formula	symmetry	system	theory	result
triclinic SrSe<sub>2</sub>O<sub>5</sub>	P-1	(010) face, O-terminated, with O and O beneath	DFT-r2SCAN	shift of the outer O atoms toward the vacuum, relative to the slab midplane 0.13 Å
tetragonal CeIr<sub>2</sub>Si<sub>2</sub>	I4/mmm	(001) face, terminated by half a layer of Ce, with Si beneath	DFT-r2SCAN	shift of the outer Ce atoms toward the vacuum, relative to the slab midplane -0.25 Å
tetragonal Nb<sub>3</sub>Si<sub>2</sub>	P4/mbm	(100) face, terminated by half a layer of Nb, with Si beneath	DFT-r2SCAN	shift of the outer Nb atoms toward the vacuum, relative to the slab midplane -0.21 Å
rhombohedral HfZr<sub>3</sub>Ru<sub>4</sub>	R-3m	(11-20) face, HfZr<sub>3</sub>Ru<sub>4</sub>-terminated, with HfZr<sub>3</sub>Ru<sub>4</sub> beneath	DFT-r2SCAN	shift of the outer Hf atoms toward the vacuum, relative to the slab midplane -0.01 Å; shift of the outer Zr atoms toward the vacuum, relative to the slab midplane 0.04 Å; shift of the outer Ru atoms toward the vacuum, relative to the slab midplane -0.19 Å
orthorhombic NpSi	Cmcm	(001) face, Si-terminated, with 2 Np beneath	DFT-r2SCAN	shift of the outer Si atoms toward the vacuum, relative to the slab midplane -0.85 Å
monoclinic BiTeS	C2/m	(20-1) face, S-terminated, with Te beneath	r2SCAN+rVV10	shift of the outer S atoms toward the vacuum, relative to the slab midplane 0.12 Å
AlB2-type VB<sub>2</sub>	-	(10-11) face, B-terminated, with V beneath	DFT-r2SCAN	shift of the outer B atoms toward the vacuum, relative to the slab midplane -0.04 Å
tetragonal FeNiAl<sub>2</sub>	P4/mmm	(001) face, terminated by half a layer of Al, with FeNi beneath	DFT-r2SCAN	shift of the outer Al atoms toward the vacuum, relative to the slab midplane -0.12 Å
(011) MnO<sub>4</sub>W surface	No. 13	top layer O, then Mn	r2SCAN+U	shift of the outer O atoms toward the vacuum, relative to the slab midplane -0.08 Å
MgZnSe2	I-42d	(101) surface, ending in half a plane of Se over Mg	r2SCAN+rVV10	shift of the outer Se atoms toward the vacuum, relative to the slab midplane 0.10 Å
HoCu4In	F-43m	(100) surface, ending in half a plane of Ho over 2 Cu	DFT-r2SCAN	shift of the outer Ho atoms toward the vacuum, relative to the slab midplane -0.26 Å
ilmenite-type MgGeO3	R-3	(10-11) surface, ending in O over Ge	DFT-r2SCAN	shift of the outer O atoms toward the vacuum, relative to the slab midplane 0.20 Å